Calculated properties

* tetragonal (P42/nmc) Hf0.5Zr0.5O2 with Si on 6.25% of the cation sites, clamped to the polar phase's (001) plane at 0% biaxial strain, in its own lowest orientation, one quasi-random Hf15Zr15Si2O64 cell: DFT (PBEsol) (remark: the same calculation in r2SCAN+rVV10 missed its lab check; the monoclinic phase is strongly distorted; the tetragonal cell is distorted, and is tetragonal only on average) energy relative to the monoclinic film 9.7 meV per formula unit
* silicon-doped ZrO₂, antipolar orthorhombic phase (Pbca), dopant concentration 6.25% of cation sites, ε_xx = ε_yy = +3% referred to the polar phase's (001) plane, this phase's own lowest-energy orientation, one SQS realization, Zr₃₀Si₂O₆₄: HSE06 on r²SCAN+rVV10 geometries (remark: not checked against measurements) energy relative to the monoclinic film 150.7 meV per formula unit